Calculated properties

1. bare monoclinic HfO2(001), surface Hf atom (bonded to 6 O, and to Cl of the adsorbate; 0.6 Å below the adsorbate-free surface's top heavy atom) beside intact adsorbed MoO2Cl2, coverage 0.95 per nm²: r2SCAN on r2SCAN+rVV10 geometries (remark: the surface is metastable, as it has a lower form; partly dissociated, with a bond stretched by over 18%; at best metastable, as a reacted form is lower; a bond of the surface opens) ground-state q_Bader(Hf) 2.61 e, QTAIM charge of Hf in the presence of the core hole, including the hole's charge 2.73 e